interstitial O solute at the (131) twin grain boundary in C54-type TiSi2, 1.37 at./nm² of solute, a < b < c / RPBE (remark: not checked against measurements) / energy of segregation from the same kind of site in bulk TiSi2 to the most stable site (negative if bound): -1.07 eV